rev-vdW-DF2 gives subsurface oxygen occupying an interstitial position in Rh(100) (the most weakly bound atom of an adsorbed layer of 5.2 O atoms/nm² (3 per cell), with the others left on the surface, most stable site 2.15 to 4.3 Å deep) (remark: metastable, as a structure with another adatom moved lies lower) an O z-coordinate relative to the top atoms of the clean slab (positive towards vacuum) of -3.03 Å, a distance between O and the closest Rh atom of 1.92 Å, a shortest distance from this oxygen atom to another oxygen atom of the layer of 5.77 Å and a q_Bader(O) of -0.82 e.

TASK gives N at the O site near the SiO2-on-Al0.25Ga0.75N polar-face interfaces (2.2 Å into the amorphous SiO2 from interface 1, the metal face, (0001), of Al0.25Ga0.75N against SiO2, at a site bonded to 2 Si) (remark: one site in one model; one charge is only metastable; the same calculation in HSE06 missed its lab check) an Et − Ev (+1/0), Al0.25Ga0.75N of -0.17 eV.

transition-state theory on r²SCAN+rVV10 gives an isolated S atom on pristine Pnma-NiSi(010) (b < a, c) (remark: this method missed its lab check on barriers; probably depends on the cell's size; the thin slab distorts; the surface is metastable, as it has a lower form) a hopping rate per path in the easiest direction at 25 °C of 0.39 s⁻¹, a hopping rate per path in the easiest direction at 100 °C of 180 s⁻¹, a hopping rate per path in the easiest direction at 250 °C of 190000 s⁻¹ and a hopping rate per path in the easiest direction at 400 °C of 8.9e+06 s⁻¹.

r²SCAN+rVV10 gives EtOH adsorbate on bare IrO2(110) (coverage 0.83 per nm², intact) (remark: the thin slab distorts; at best metastable, as a reacted form is lower in r2SCAN+rVV10) an energy cost of deforming the surface to its adsorbed geometry of 0.23 eV, an adsorbate deformation energy of 0.41 eV, an interaction energy between the deformed adsorbate and the deformed surface of -3.27 eV and a nonlocal dispersion contribution to the adsorption energy of -0.41 eV.

PBEsol + harmonic transition-state theory on rescaled r²SCAN geometries and vibrations predicts that migration of the Br interstitial in Pd in #225 (remark: not checked against measurements; run without spin, though r2SCAN would give the crystal moments; the small cell strains the interstitial, raising its energy; the small cell strains the saddle, raising its energy; the barrier differs much at the rougher settings that chose the path; most of the impurity would be trapped at vacancies, so a measured diffusivity would be lower) has a log₁₀ D (D in m²/s) at 100 °C of -13.7, a log₁₀ D (D in m²/s) at 400 °C of -10.2, a log₁₀ D (D in m²/s) at 800 °C of -8.6, a diffusion activation energy Q (from the slope of the Arrhenius plot at 400 °C) of 0.59 eV and a log10 of the diffusion pre-exponential factor D0 (m²/s) at 400 °C of -5.8.

hybrid DFT (HSE06) gives substitutional Sn on the Se site in ordered Mg0.25Zn0.75Se in #215 (an ordered alloy) (remark: this charge state isn't settled) a closest tin–selenium distance, charge state +4 of 2.69 Å, a displacement of Sn from the lattice site in charge state +4 of 1.73 Å, a closest tin–selenium distance, charge state +3 of 2.80 Å, a displacement of Sn from the lattice site in charge state +3 of 1.43 Å, a closest tin–zinc distance, charge state +2 of 2.64 Å and a displacement of Sn from the lattice site in charge state +2 of 1.06 Å.

DFT (r2SCAN) gives AlSb (F-43m) with Cd on 3.12% of the Al sites (5.4×10²⁰ cm⁻³) (periodic array of neutral dopants, at the undoped r2SCAN+rVV10 lattice, no spin-orbit coupling) (remark: not checked against measurements) a number of mobile holes per impurity atom of 1.

PBEsol on HSE06 geometries predicts that substitutional Nb on the Zr site in monoclinic O2Zr in #14 (charge 0, spin 1/2, about C1 symmetry, nucleus: Nb with 7 O at 2.00 to 2.27 Å, part of the defect and with the most spin) (remark: not checked against measurements) has a ⁹³Nb NQCC of 105 MHz.

DD-RSH-CAM predicts that vanadium (V, which isn't a vacancy) on In's site in In3AlAs4 in P-43m (an ordered alloy) (remark: this method missed its lab check) has a highest stable charge state of 0.00 e and a lowest stable charge state q of -1 e.

harmonic transition-state theory on RPBE//rev-vdW-DF2 gives the reaction SiF4* → SiF3* + F* on Si-terminated tetragonal WSi2(112) precovered with 14.5 Si per nm² (1.24 nm² cell) (remark: the surface itself rearranges; an adsorbed state may be short-lived; the barrier may be far too high, as the path may not begin at the reactant's lowest pose; the search may have missed a lower arrangement of the layer; DFT didn't follow the whole path) a log10 of the reverse rate constant in s⁻¹ at 300 °C, per site at unit coverages of -4.1.

rev-vdW-DF2 predicts that the Al-terminated θ-CuAl2(001) surface with one Al atom at 2.3 Å depth replaced by Ir (remark: this method missed its lab check on pure metals) has a ΔE_sub (Ir from Ir(s), Al to Al(s)) of -0.61 eV and an E_segr from a like site at 4.7 Å depth to this site (negative if exothermic) of -0.05 eV.

r²SCAN+rVV10 gives Si2Cl6 adsorbed on bare AlN(10-10) (coverage 1.08 per nm², reacted: split into Si2Cl4 (on Al and N) and 2 × Cl (on Al), 2 Si-Cl bonds opened) (remark: not checked against measurements; other products may be lower) an E_ads for reactive adsorption from the gas phase (negative if exothermic) of -6.41 eV.

HSE06 ΔSCF predicts that an As atom (bonded to 1 Si at 2.34 Å, 1 Ga at 2.54 Å and 1 In at 2.73 Å; bonded to the added Si; 0.6 Å into the In0.5Ga0.5As from the interface) at a Ga dangling bond (backed by three As) with Si in place of the Ga (charge +2; 1.4 Å into the In0.5Ga0.5As from the interface) in a stack of Al2O3/In0.5Ga0.5As(110) (remark: atoms' shifts narrowly missed their lab check; one small model of the interface; the alloy is an ordered stand-in) has a ΔBE(As 3d) vs. the interior average of defect-free In0.5Ga0.5As of 0.86 eV.

G0W0@ωB97X-D3(BJ)//ωB97X-D3(BJ) predicts that gaseous AlPhCl2 (name: dichloro(phenyl)aluminium) (remark: not checked against measurements) has a binding energy of occupied level 2, counted from the highest, with levels of like energy grouped of 10.9 eV, a binding energy of occupied level 3, counted from the highest, with levels of like energy grouped of 11.9 eV, a binding energy of occupied level 4, counted from the highest, with levels of like energy grouped of 12.1 eV, a binding energy of occupied level 5, counted from the highest, with levels of like energy grouped of 12.5 eV, a binding energy of occupied level 6, counted from the highest, with levels of like energy grouped of 12.5 eV and a binding energy of occupied level 7, counted from the highest, with levels of like energy grouped of 12.6 eV.

DFT (r2SCAN) predicts that an O atom (bonded to 2 In and 1 Ga; 2.64 Å from the defect) at an O vacancy holding one H (charge +1; as H on metal; the missing O was bonded to 1 In and 2 Ga; nearest metals Ga at 1.8 Å, In at 2.3 Å, Zn at 2.8 Å, Zn at 2.8 Å and Zn at 3.1 Å) in amorphous InGaZnO_x (In/Ga/Zn molar ratio 1/2/1) (remark: such values missed their lab check; a learned potential made the glass) has a ¹⁷O NMR quadrupolar coupling parameter C_Q of 6.09 MHz and an asymmetry ηQ of the quadrupole coupling tensor of 0.22.

hybrid DFT (HSE06) predicts that substitutional Cr on the B site in BN in #216 (charge -1, spin 2, about Cs symmetry, nucleus: B with 4 N at 1.51 to 1.58 Å, 2.61 Å from the atom with the most spin, mean of 2 alike) (remark: in a test radical the isotropic part was over 25% off the all-electron value) has a ¹¹B isotropic HFCC of 4.48 MHz and a b(¹¹B) (A∥ = a + 2b) of 1.17 MHz.

DD-RSH-CAM gives substitutional Mn on the Li site in rhombohedral LiNbO3 in #161 (remark: less sure for a partly filled d or f shell; the carriers may be the host's own; a charge may not be stable; a less sure level; this method missed its lab check) a (0/-2) defect level above the top of the valence band of 5.55 eV and a (0/-2) defect level below the bottom of the conduction band of 0.64 eV.

LAK on r²SCAN geometries predicts that a Ga atom (bonded to 4 O; 2.66 Å from the defect) at an O vacancy holding two H (charge 0; as two H on metals; the missing O was bonded to 3 Ga; nearest metals Ga at 1.9 Å, Ga at 2.2 Å, Ga at 2.6 Å, Ga at 2.7 Å and Ga at 2.9 Å) in Ga2O3 in the amorphous phase (remark: such values missed their lab check; a learned potential made the glass) has a nuclear quadrupole coupling constant C_Q of ⁷¹Ga of -10.4 MHz.

DFT (r2SCAN) gives interstitial B at the Σ5 (310)[001] symmetric tilt grain boundary in CsCl-type NiAl (one B atom per 0.52 nm² of boundary, pulled along its normal at 0 K with the lateral lattice held, 112-site bicrystal 5.7 Å across at its narrowest with boundaries 13 Å apart, strain counted from the clean bicrystal's length) a most-elongated Ni-Ni bond distance at a strain of 0% of 2.73 Å and a largest void radius at 0% strain (measured to the nearest nucleus) of 2.1 Å.

r²SCAN+rVV10 predicts that a Pca2_1 Hf0.5Zr0.5O2 (010) slab in vacuum (6 cation layers) (polar axis c, Hf and Zr in alternate planes, with 2 H2O taken up on each face per 27 Å² cell) (remark: not checked against measurements) has an energy with respect to the bulk monoclinic (P21/c) phase and isolated H2O at 0 K of 2.1 meV per cation.

transition-state theory on r²SCAN+rVV10 predicts that one triplet O2 molecule in amorphous Na2Si2O5 (at one cell's bottleneck, in a ring of 1 Na, 5 Si and 6 O atoms, centred 1.99 Å from the nearest atom of the undisturbed glass, closest contact O to Na 2.40 Å) (remark: not checked against measurements; a learned potential made the glass; bonds of the glass change; the search can miss sites where the gas takes an electron or reacts; uncertain by an order of magnitude or more; a real film may be far more permeable) has a log10 of that cell's dilute-gas permeability in mol/(m s Pa) at 25 °C of -36.6, a log10 of that cell's dilute-gas permeability in mol/(m s Pa) at 200 °C of -28.8 and a log10 of that cell's dilute-gas permeability in mol/(m s Pa) at 400 °C of -24.8.

HSE06+D3(BJ)//r²SCAN+rVV10 gives Al_2 on OH-covered monoclinic HfO2(-111) (terminal OH: 2.3 nm⁻², bridging OH: 2.3 nm⁻²) (lowest form found, unreacted with the surface) (remark: the same calculation in r2SCAN+rVV10 missed its lab check; rests on an intact structure that is metastable against reacting with the surface) a cluster binding energy per atom vs. separated adatoms on the surface (positive = bound) of -0.02 eV, an E_detach (one atom to an isolated adatom) of -0.03 eV and an energy released per atom on forming the adsorbed cluster from free gas-phase atoms (positive if exothermic) of 2.37 eV.

r²SCAN+rVV10 predicts that an O atom (in C6H17HfN2O; bonded to H and Hf, and to La of the surface; accepting an H bond from O) of the adsorbed product of the step O-Hf(NEtMe)3* + H2O → O-Hf(NEtMe)2(OH)* + HNEtMe (earlier: Hf(NEtMe)4 binds at O-H and loses NEtMe as HNEtMe) on (0001)-oriented hexagonal La2O3 with a hydroxylated surface carrying 10.0 OH sites per nm² (coverage 0.83 per nm²) (remark: one of several forms of this termination; the surface is metastable, as it has a lower form; the product may have lower forms) has a d_O-H of 0.96 Å, a d_O-Hf of 2.08 Å, a length of the O-La bond to the substrate of 2.94 Å, an accepted H-bond length (H···acceptor, O donor) of 2.02 Å and a perpendicular height above the outermost heavy atom of the adsorbate-free substrate of 1.3 Å.

DFT (r2SCAN) predicts that an O atom (of a hydroxyl; neighbours Ga at 2.05 Å (which has 6 O), Ga at 2.12 Å (5 O), In at 2.25 Å (5 O); H at 0.972 Å; 0.97 Å from the defect) at an O vacancy holding two H (charge +2; as one H on metal and a hydroxyl; the missing O was bonded to 2 In and 2 Ga; nearest metals Ga at 1.9 Å, Ga at 2.4 Å, In at 2.5 Å, In at 3.0 Å and In at 3.4 Å) in amorphous InGaZnO_x (In/Ga/Zn molar ratio 2/3/1) (remark: not checked against measurements; a learned potential made the glass; without the cell's charged background, about 0.2 eV higher per unit of positive charge; with the core hole its sign may differ) has an initial-state ΔBE(O 1s) vs. the O mean in the defect-free film of 0.95 eV and a defect-induced initial-state shift in the O 1s binding energy of the same atom of 1.58 eV.

RPBE on rescaled r²SCAN geometries gives a free-standing 0.4 nm thick (11-20) film of Ni2Al3 in P-3m1 (2 atomic layers, 300 K, current along [0001]) (remark: not checked against measurements) a width-normalized ballistic conductance at ΔEF = -0.2 eV of 5.95 G₀/nm, a width-normalized ballistic conductance at ΔEF = -0.1 eV of 6.00 G₀/nm, a width-normalized ballistic conductance at ΔEF = +0.1 eV of 4.97 G₀/nm and a width-normalized ballistic conductance at ΔEF = +0.2 eV of 4.68 G₀/nm.

r²SCAN-D4//ωB97X-D3(BJ) predicts that gaseous Mn(OH)(Me-amd)⁻ (quintet, anion of: (N,N'-dimethylacetamidinato)(hydroxo)manganese) has an Eel(septet) − Eel(quintet) of 0.14 eV.

harmonic transition-state theory on r²SCAN+rVV10//rev-vdW-DF2 predicts that the elementary step SiH3CH3* → SiH2CH3* + H* on the Si termination of NbSi2(10-12) at 5.2 nm⁻² I precoverage (1.53 nm² cell) (remark: the same calculation in rev-vdW-DF2 missed its lab check on clean surfaces' barriers; the layer rearranges into a higher form than its reference, and a lower one may exist; the surface itself rearranges) has a log10 of the reverse rate constant in s⁻¹ at 300 °C, per site at unit coverages of 8.8.

DFT (r2SCAN) predicts that interstitial H near the SiO2/Si(110) interface (1.3 Å into the amorphous SiO2 from interface 1, bonded to 2 Si at charge +1, bonded to 1 Si at charge -1, Fermi level at the VBM of Si, against H2 molecules) (remark: one site in one model; its depth differs with its charge; not checked against measurements) has a defect formation energy in charge state +1 of 0.64 eV.

ωB97M-V/C-PCM//B3LYP-D4 predicts that the oxalic-acid wet-etch step cleaving the W-O bond of WO2(OH)-OWO2OH, a cluster representing WO3, in water (3 further explicit waters, etchant at 1 mol/L, an alternative to the lowest path found, a path on which the metal first binds the new group) (remark: this method missed its lab check; rough, as a constrained structure stands in for a saddle; the metal has fewer neighbors than in many solids, so may react far more easily than its film; the metal may hold too few waters; ωB97M-V's barriers on metals are below measured ones; forms with a further bridge, which can be much lower, were left out) has a maximum Gibbs energy rise from the reactants or any minimum to a later transition state at 25 °C of 56.7 kJ/mol.

rev-vdW-DF2 predicts that the reaction Mo((CH3)3CN)2Cl2* → Mo((CH3)3CN)Cl2* + (CH3)3CN* on Mo(110) precovered with 11.4 Si per nm² (1.75 nm² cell) (remark: the barrier may be too high, as the path starts above the reactants' lowest state; the surface itself rearranges) has a Mo-N bond length in the transition state (breaking bond) of 2.90 Å, an imaginary frequency of the transition state (magnitude, rigid slab) of 60 cm-1, a transition-state net Bader charge of the adsorbate of -2.46 e and a zero-point energy contribution to the forward activation barrier of -0.02 eV.

DFT (r2SCAN) gives an isolated 1.24 nm thick (111) slab of NiSi2 in #225 (12 atomic layers, both faces Si-terminated and cut 0.78 Å above the next Ni layer, with 8 N atoms/nm² adsorbed in an ordered layer on the top face, 300 K, current along [10-1]) (remark: not checked against measurements; the adsorbed layer is unstable against desorbing as molecules) a ballistic-limit G/W of 5.60 G₀/nm, a ballistic conductance per unit cross-sectional area of 0.349 ×10¹⁵ S/m², a ratio of ballistic conductance per cross-sectional area to that of the bulk of 0.633, a conductivity normalised by its bulk value at the same constant τ of 0.423 and a ballistic conductance relative to the clean film along the same crystal direction of 0.713.

ωB97M-V//ωB97X-D3(BJ) predicts that the gas-phase dissociation NbF5(NHMe2)⁻ → NbF5⁻ + HNMe2 (remark: not checked against measurements) has a fragmentation energy at 0 K of 0.88 eV.